Calculated properties

formula & space group & case & method & remark & result \\
\hline
a-SiO$_{2}$ (1.4 free OH nm⁻²) & - & etch step (*O)3Si(OH) + HF(g) → (*O)2SiF(OH) + *OH (HF breaking the Si-O back bond, with a neighbouring group of the surface as the proton's relay), at the Si that starts bonded to O at 1.62, O at 1.64, O at 1.64 and O at 1.66 Å, whose 1.64 Å bond breaks, 1.45 nm² cell & r2SCAN+rVV10 & one patch of a glass that a learned potential made; one site of one small amorphous model; the surface is metastable, as it has a lower form & energy of the highest occupied state of the initial slab, referenced to vacuum -8.00 eV; vacuum-referenced lowest unoccupied eigenvalue of the slab prior to the step -2.21 eV \\
gas-phase protolysis Ru(CH3)Cp(CO)2 + HI → RuCpI(CO)2 + CH4 & - & - & ωB97X-D3(BJ) & - & entropy of activation at 298 K and 1 bar (singlet pathway, from separated reactants) -140.4 J/(mol K); zero-point energy correction to the activation enthalpy from separated reactants (singlet pathway) -1.0 kJ mol⁻¹ \\
B impurity at the bcc Mo Σ5 (310)[001] symmetric tilt GB & - & interstitial, 1.27 solute atoms per nm² & PBEsol + Landauer transport & the same calculation in r2SCAN missed its lab check on pure metals' clean boundaries & segregation-induced change in GB specific resistance 0.038 fΩ m²; RA product 0.674 fΩ m²; average probability of electron reflection 46.0 %; Landauer–Büttiker conductance per unit area 0.6829 ×10¹⁵ S/m² \\
polar orthorhombic (Pca2_1) ZrO$_{2}$, Y on 6.25% of cation sites, Sc on 6.25% of cation sites, compensating O vacancies on 3.12% of O sites & - & stress-free, one quasi-random Zr28Y2Sc2O62 cell & r2SCAN+rVV10 & a more distorted form of the stress-free polar phase is lower & mean static relative permittivity at constant strain 26.6; static k value along the long a-axis at fixed strain 21.3; clamped static relative permittivity along b 25.6; clamped static relative permittivity along the polar axis c 32.9 \\
amorphous Si3N4 with 4.3 NH2 and 4.3 NH per nm² & - & reaction NH2* + butanal → N=C4H8* + H2O, 1.16 nm² cell & ωB97M-V//r2SCAN+rVV10 & r2SCAN+rVV10 missed its lab check on barriers; its edge-sharing tetrahedra may be unusually reactive; one patch of a glass that a learned potential made; the slab has a lower form & E$_{TS}$ − E$_{IS}$, with the adsorbed state as initial state (IS) 1.70 eV; apparent activation energy relative to the separated reactants 0.95 eV \\
Lu/Nb co-substituted Pca2₁ Hf$_{0.5}$Zr$_{0.5}$O$_{2}$ (Lu on 12.5% of cation sites, Nb on 12.5% of cation sites) & - & stress-free, one quasi-random Hf12Zr12Lu4Nb4O64 cell & r2SCAN+rVV10 & not checked against measurements & direction-averaged optical permittivity 5.03 \\
β-phase Ga$_{2}$O$_{3}$ (C2/m) at a doping level of 1.6×10²¹ cm⁻³ (Cl substituting for 2.78% of the O atoms) & - & periodic array of neutral dopants, site beside 3 Ga (1 of them tetrahedral), at the undoped r2SCAN lattice, site symmetry m, no spin-orbit coupling & HSE06 on r2SCAN geometries & not checked against measurements & Ω$_{cell}$ × rms electron–dopant matrix element M$_{kk}$′ for k and k′ 0.67 Å⁻¹ apart at 1.21 eV from the band edge 34 eV Å³ \\
reaction Al(acac)(CH3)* → Al(acac)* + CH3* on Ru(0001) & - & acac: acetylacetonate & r2SCAN+rVV10//rev-vdW-DF2 & this method puts whole depositions too far uphill & reaction energy relative to isolated adsorbed species, without coadsorbate interactions 0.14 eV \\
alpha-Al$_{2}$O$_{3}$ & R$\bar{3}$c, No. 167 & migration of the N$_\text{O}$–V$_\text{O}$ pair, path: the lowest for long-range travel, charge +1 & DFT-r2SCAN & a rival form or path lies close; not checked against measurements & migration energy E$_{m}$ at ΔV/V$_{0}$ = -1.5% (hydrostatic) 2.804 eV; migration energy E$_{m}$ at ΔV/V$_{0}$ = +1.5% (hydrostatic) 2.513 eV; migration barrier E$_{m}$ (ε$_{biaxial}$ = -2%, (001) plane) 3.205 eV; migration barrier E$_{m}$ (ε$_{biaxial}$ = +2%, (001) plane) 2.154 eV; lowest migration barrier over all orientations with uniaxial stress along [100] giving -1% strain 2.724 eV; lowest migration barrier over all orientations with uniaxial stress along [100] giving +1% strain 2.577 eV \\
gas-phase reaction MoF6 + SiH3NHSiH3 → Mo(N(SiH3)2)F5 + HF & - & second reactant: a molecular model of an imide bridge; surface modeled: silicon nitride & CCSD(T)//ωB97X-D3(BJ) & not checked against measurements; its basis overbinds saddles with such heavy atoms, so the barrier is probably too low & H(TS) − H(separated reactants) at 298 K on the singlet (S = 0) surface 73.3 kJ mol⁻¹ \\
single Hf atom on unsupported 1H-phase MoSe$_{2}$ monolayer with one Mo atom removed & - & where it lands, in a periodic sheet of 80 atoms & HSE06+rVV10 on r2SCAN+rVV10 geometries & - & ε$_{HOMO}$ relative to E$_{vac}$ on the atom's side -4.63 eV; lowest unoccupied level relative to vacuum on the atom side -4.06 eV \\
diamond cubic Si & - & (O$_\text{i}$–Ge$_\text{Si}$) defect complex, charge 0, atom: Si with 1 O at 1.61 Å, 2 Si at 2.32 Å and 1 Ge at 2.37 Å, 1.6 Å from the defect & HSE06 ΔSCF on r2SCAN geometries & such values missed their lab check; one k-point can split like atoms by about 0.3 eV; the frozen core may make Si's shifts 10 to 20% too large & Si 2p BE shift vs. pristine crystal 0.57 eV \\
gaseous TaCl5(NH3) & - & name: amminepentachlorotantalum & ωB97M-V//ωB97X-D3(BJ) & - & energy change of the cation on relaxation from the neutral geometry -0.94 eV; energy change on structural relaxation of the anion after vertical electron attachment -0.31 eV \\
the aqueous cleavage of the Si-Cl bond of Si(OSiH3)2(OH)-Cl (a cluster model of SiO2 with leftover Cl) by F⁻ & - & 3 further explicit waters, etchant at 1 mol/L, associative path & ωB97M-V/C-PCM//B3LYP-D4 & this method missed its lab check; the change with temperature is unreliable & decadic logarithm of the Eyring–Polanyi rate per bond in s⁻¹ at 80 °C with etchant at 1 mol dm⁻³ 8.3 \\
Al & Fm$\bar{3}$m, No. 225 & cleavage fracture on a (111) plane decorated with Co_Al substitutional defects, 3.63 Co per nm² or 1 per 4 primitive cells of the plane, neutral cell, cut between atomic planes 2.30 Å apart & DFT-r2SCAN & - & maximum atomic moment m$_{max}$ at a rigid cleavage opening of 0.25 Å 1.11 Bohr magnetons; maximum atomic moment m$_{max}$ at a rigid cleavage opening of 0.45 Å 1.32 Bohr magnetons; maximum atomic moment m$_{max}$ at a rigid cleavage opening of 0.51 Å 1.36 Bohr magnetons; maximum atomic moment m$_{max}$ at a rigid cleavage opening of 0.65 Å 1.42 Bohr magnetons; maximum atomic moment m$_{max}$ at a rigid cleavage opening of 0.9 Å 1.47 Bohr magnetons; maximum atomic moment m$_{max}$ at a rigid cleavage opening of 1.4 Å 1.49 Bohr magnetons \\
gaseous TeO & - & name: tellurium monoxide & PBE0-D3(BJ)//ωB97X-D3(BJ) & the singlet is spin-contaminated, so the true gap is probably about twice this & S–T gap E$_{singlet}$ − E$_{triplet}$ (without ZPVE) 0.28 eV \\
bare Rh(111) surface & - & Cl atom (bonded to 3 Rh of the surface) of reacted WCl6 (split into Cl5W (on Rh) and Cl (on Rh)), coverage 1.01 per nm² & r2SCAN on r2SCAN+rVV10 geometries & other products may be lower & Bader charge on Cl in the ground state -0.39 e; q$_{Bader}$(Cl) with the core hole (hole charge included) 0.00 e; adsorbate Bader electron gain in the core-hole state (overstates charge transfer) 0.69 \\
gaseous SiHEt2⁺ & - & singlet, cation of: diethylhydridosilicon & ωB97X-D3(BJ) & - & Si partial atomic charge (Hirshfeld) 0.60 e; net Hirshfeld charge on the single-atom hydrogen ligand of the central silicon -0.01 e; least positive Hirshfeld charge on one ethyl ligand 0.13 e; most positive Hirshfeld charge on one ethyl ligand 0.28 e \\
gas-phase dissociation MgCl(NHMe) → MgCl + NHMe & - & - & ωB97M-V//ωB97X-D3(BJ) & not checked against measurements & BDE at 0 K 3.18 eV \\
N,N'-dimethylacetamidinate transfer from adsorbed Al(N(CH$_{3}$)$_{2}$)(Me-amd) to the Al/Rh-terminated RhAl(110) surface leaving adsorbed Al(N(CH$_{3}$)$_{2}$) & - & Me-amd: N,N'-dimethylacetamidinate & r2SCAN+rVV10//rev-vdW-DF2 & the same calculation in rev-vdW-DF2 missed its lab check & intrinsic activation energy of the surface step, from the adsorbed reactant 1.15 eV \\
Hf$_{0.5}$Zr$_{0.5}$O$_{2}$:La,Sc (P21/c monoclinic), La on 6.25% and Sc on 6.25% of cation sites, compensating vacancies on 3.12% of O sites & - & stress-free, one quasi-random Hf14Zr14La2Sc2O62 cell & DFT (LDA) & not checked against measurements & direction-averaged optical permittivity 5.06 \\
isolated slab with 8 metal-atom layers built from bulk P42/nmc ZrO$_{2}$ in the (100) orientation & - & indexed on a 3.6 × 3.6 × 5.2 Å cell, with 1 H2O taken up on each face per 37 Å² cell & one-shot HSE06 on r2SCAN+rVV10 orbitals and geometries & the same calculation in r2SCAN+rVV10 missed its lab check; it may have no barrier to the lower form; rough, as the bare film leaves this phase; only metastable & integral adsorption energy per H$_{2}$O, starting from the uncovered film (negative for exothermic uptake) -1.137 eV \\
BN/IrAl(110) with mixed Al/Ir termination & - & - & r2SCAN+rVV10//rev-vdW-DF2 & the same calculation in rev-vdW-DF2 missed its lab check & formation energy relative to BH$_{3}$(g), NH$_{3}$(g) and H$_{2}$(g) -0.80 eV \\
HCHO adsorbed on Ni(111) & - & - & RPBE//rev-vdW-DF2 & the same calculation in rev-vdW-DF2 missed its lab check & surface binding energy of the adsorbate, E$_{b}$ (negative if bound) -0.23 eV; formation energy relative to CH$_{4}$(g), H$_{2}$O(g) and H$_{2}$(g) 2.14 eV \\